Computed values

In5GaAs3Sb3 [P3m1] by MACE-MPA-0 (machine-learned potential) → C44 16.06 GPa, ν (Hill average) 0.316, calculated Vickers hardness (empirical relation) 2.838 GPa, speed of sound (longitudinal, polycrystalline) 3.617 km s⁻¹, shear sound speed (polycrystalline) 1.875 km s⁻¹, Debye temperature ΘD from the average sound velocity 196.9 K
MnV5Cr2 [I4/mmm] by PBEsol → C44 31.67 GPa
CrSb2O6 [P42/mnm] by PET-OMat-S (machine-learned potential) → C44 87.20 GPa, ν (Hill average) 0.314, speed of sound (longitudinal, polycrystalline) 6.518 km s⁻¹, shear sound speed (polycrystalline) 3.394 km s⁻¹, Debye temperature ΘD from the average sound velocity 492.3 K
Ti3Ru4Ir2Al3 [P-3m1] by MACE-MPA-0 (machine-learned potential) → C44 121.8 GPa, ν (Hill average) 0.289, speed of sound (longitudinal, polycrystalline) 6.330 km s⁻¹, shear sound speed (polycrystalline) 3.446 km s⁻¹, Debye temperature ΘD from the average sound velocity 472.0 K
TiMo2Si2C5 [P3m1] by PET-OMAD-S (machine-learned potential) → C44 20.46 GPa, ν (Hill average) 0.381
ZrMnPt2 [P4/mmm] by PET-OMat-S (machine-learned potential) → C44 104.8 GPa, ν (Hill average) 0.248, speed of sound (longitudinal, polycrystalline) 4.115 km s⁻¹, shear sound speed (polycrystalline) 2.382 km s⁻¹, Debye temperature ΘD from the average sound velocity 312.2 K
LaAgZn2 [Fm-3m] by r2SCAN → C44 11.02 GPa, ν (Hill average) 0.404, speed of sound (longitudinal, polycrystalline) 3.371 km s⁻¹, shear sound speed (polycrystalline) 1.351 km s⁻¹, Debye temperature ΘD from the average sound velocity 165.9 K
Ti2MnAu9 [P4/mmm] by PET-OMat-S (machine-learned potential) → C44 12.04 GPa, ν (Hill average) 0.453, speed of sound (longitudinal, polycrystalline) 2.947 km s⁻¹, shear sound speed (polycrystalline) 0.864 km s⁻¹, Debye temperature ΘD from the average sound velocity 112.6 K